Simulation summary

At the PET-OMat-S+D3(BJ) (machine-learned potential) level, Hg2Mg5Se3Te4 (R3m, No. 160) shows a lowest optical phonon at the zone centre (negative if imaginary) of 13.14 cm⁻¹.